Computed values

Within r²SCAN, trigonal RaMgAsH in P3m1, no. 156 is found to have a computed band gap Eg of 2.32 eV.
Within PBEsol, CdAlInS2Te2 in C2 is found to have a volume of 28.4 Å^3/atom.